[DFT (LDA)] AgCl₃Mg (space group R3̄, #148), neutral silver vacancy, 40-atom supercell, elemental reference states (remark: doubtful: it includes the strain energy of another functional's geometry): formation enthalpy = 0.77 eV
[optB88-vdW] Al₄C₆HfZr₂ (space group R3m, #160), substitutional cadmium impurity at the aluminum site (site 2 of 4), substituted fraction x = 1/16: mean density of states in a window of roughly ±0.4 eV centred on E_F = 0.177 states/eV per atom
[DFT-PBEsol] Ba4SrMg3Si4 (space group Pm): shear modulus (VRH average) = 21.56 GPa, Hill-averaged Young's modulus = 53.92 GPa, maximum zone-centre phonon frequency ω_max of the modelled cell = 256.7 cm^-1, ΔH_mix relative to BaSrSi (Pnma) and BaMgSi (Pnma) = 19.19 meV per atom, Poisson's ratio from the Hill-averaged bulk and shear moduli = 0.250, polycrystalline longitudinal sound velocity = 4.040 km s⁻¹
[DFT-PBEsol] InLaPo₂ (space group Amm2, #38), substitutional lead impurity at the indium site, substituted fraction x = 1/6: calculated energy separation between the highest filled and lowest empty states = 0.000 eV
[hybrid DFT (HSE06)] Hf2MnPd9 (space group P4/mmm), neutral Mn-on-Hf antisite, 24-atom cell: mean density of states in a window of roughly ±0.4 eV centred on E_F = 0.414 states/eV per atom, spin polarisation of the electronic states near the Fermi level = -4.48 %, total spin magnetic moment of the cell = 13.83 Bohr magnetons, highest spin moment of any atom = 4.525 Bohr magnetons
[DFT-PBEsol] Ca₃N₃Ta (space group Cmcm, #63): minimum optical phonon frequency ω_min at the Γ point (imaginary modes negative) = 36.91 cm^-1
[hybrid DFT (HSE06)] Au₃Cu₂Zn₃ (space group P6̄2m, #189) (remark: doubtful: it includes the strain energy of another functional's geometry): formation energy from the elements = -0.17 eV atom⁻¹
[DFT-PBEsol] Ag₂AlSe₄Te (space group P1, #1): mean density of states in a window of roughly ±0.4 eV centred on E_F = 0.327 states/eV per atom
[DFT (LDA)] Al₃AsSb₂ (101̄0) (space group P6₃mc, #186), 3.7 Å thick layer: valence band maximum below the vacuum level = 5.31 eV
[PBEsol+SOC] AlC₃Ta₄ MAX phase: mean density of states in a window of roughly ±0.4 eV centred on E_F = 0.299 states/eV per atom
[PET-MAD-S 1.6 (machine-learned potential)] NbTi3O8 (space group Pmm2), neutral Ti interstitial, 24-atom cell, from the pure elements: formation enthalpy = 1.30 eV
[BLYP] AuIrTi₄ (110) (space group P4/mmm, #123), 4.3 Å thick layer (remark: doubtful: it includes the strain energy of another functional's geometry): E_surf = 1.43 J m-2
[HISS] GaMg₄Sn₃ (space group P4/mmm, #123) (remark: doubtful): mean density of states in a window of roughly ±0.4 eV centred on E_F = 0.378 states/eV per atom
[HSE06+D3(BJ)] Hf₃S₂Se₃TaTe₃ (space group Pm, #6): atomic volume = 23.9 Å³ per atom
[LAK] YAu2Si2 (space group I4/mmm), Sb substituting for Si, 1 in 10: mean density of states in a window of roughly ±0.4 eV centred on E_F = 0.209 states/eV per atom
[DFT-PBEsol] MgSiPAs (space group Cc), (010) surface, 8.3 Å film: valence band maximum below the vacuum level = 5.22 eV
[N12] Bi3SbSe6 (space group P21/m), (010) surface, 4.1 Å film (remark: doubtful: it includes the strain energy of another functional's geometry): E_surf = 0.11 J m-2
[r²SCAN+SOC] PSZr (100) (space group P4/nmm, #129), 3.6 Å thick layer: workfunction = 4.78 eV
[hybrid DFT (HSE06)] C₆Nb₂Si₃W (space group P3m1, #156), substitutional germanium impurity at the carbon site (site 1 of 6), substituted fraction x = 1/24: mean density of states in a window of roughly ±0.4 eV centred on E_F = 0.200 states/eV per atom
[mBEEF] Sn2TiTe3Se3 (space group P1) (remark: doubtful: it includes the strain energy of another functional's geometry): formation energy from the elements = -0.38 eV atom⁻¹
[DFT (r2SCAN)] La₂MgPt₃Zn₄ (space group P4̄m2, #115), neutral zinc interstitial, simulation box of 30 atoms: mean density of states in a window of roughly ±0.4 eV centred on E_F = 0.487 states/eV per atom
[DFT-PBEsol] HgS₂TeZn₂ (space group P3m1, #156), neutral mercury vacancy, 24-atom supercell, elemental reference states (remark: doubtful): formation enthalpy = 1.65 eV
[DFT-PBEsol] Ge4S2SeTe (space group R3m), (11-20) surface, 5.9 Å film: calculated bandgap = 0.54 eV
[BEEF-vdW] HfMoGe (space group Pnma), (100) surface, 10.4 Å film: workfunction = 3.55 eV
[hybrid DFT (HSE06)] AsAuC₂Zr₄ (space group P6̄m2, #187), substitutional hafnium impurity at the zirconium site (site 2 of 2), substituted fraction x = 1/16: ΔE_sub = 0.04 eV
[DFT (r2SCAN)] AuBiSr (112̄0) (space group P6̄m2, #187), 14.3 Å thick layer: E_surf = 0.61 J m-2
[hybrid DFT (HSE06)] Fe₈Si (101) (space group I4/mmm, #139), 9.3 Å thick layer: mean density of states in a window of roughly ±0.2 eV centred on E_F = 0.349 states/eV per atom, spin polarisation of the electronic states near the Fermi level = -33.39 %, highest spin moment of any atom = 3.143 Bohr magnetons
[PET-OMAD-S (machine-learned potential)] Au₄LaMgZn₂ (space group R3̄m, #166), neutral magnesium vacancy, 32-atom supercell, elemental reference states: formation enthalpy = 1.38 eV
[hybrid DFT (HSE06)] In₂NTi₆ (111) (space group Fm3̄m, #225), 19.1 Å thick layer (remark: doubtful: it includes the strain energy of another functional's geometry): E_surf = 1.75 J m-2
[HSEsol] CuMg₃Sc₄ (space group P4/mmm, #123): mean density of states in a window of roughly ±0.4 eV centred on E_F = 0.665 states/eV per atom
[HISS] Al₁₂Si (001) (space group Im3̄, #204), 7.6 Å thick layer (remark: doubtful): mean density of states in a window of roughly ±0.2 eV centred on E_F = 0.309 states/eV per atom
[r²SCAN+rVV10] O₆RuTi₂V (space group R3, #146), neutral titanium vacancy (site 2 of 2), 40-atom supercell, elemental reference states (remark: doubtful: it includes the strain energy of another functional's geometry): formation enthalpy = 3.61 eV